crystal & space group & functional & B$_{0}$ [GPa] \\
\hline
Cu$_{5}$Y$_{3}$ & #63 & LDA & 92 \\
Bi$_{12}$Cu$_{12}$EuS$_{36}$Sr$_{11}$ & #6 & r2SCAN & 51 \\
PdSSe & #4 & r²SCAN+rVV10 & 44 \\
LaWN3 & R3c & r2SCAN & 182 \\
HgCd3O2F4 & Ibca & r²SCAN+rVV10 & 100 \\
ordered Rb$_{0.5}$K$_{0.5}$LaS$_{2}$ & #62 & r²SCAN+rVV10 & 42 \\
Al$_{3}$CoNi$_{4}$ & #65 & r2SCAN & 179 \\
Hf$_{29}$N$_{40}$Ru & #12 & r2SCAN & 209 \\